- F interstitial at the coincidence-site interface between Si-terminated CoSi$_{2}$(111) and N-terminated WC-type TaN(0001), 1 solute per 0.86 nm², 7:12 surface unit cell match, twist angle 10.9°, TaN strain -2.2% and -2.2%: r²SCAN (remark: not checked against measurements; an idealized interface, with no sites tried inside the TaN; a lower structure may exist; the clean interface may be only metastable) segregation energy from its most stable form, which pushes one Co off its site into an interstice, in bulk CoSi2 (negative if bound) (most stable site) -1.81 eV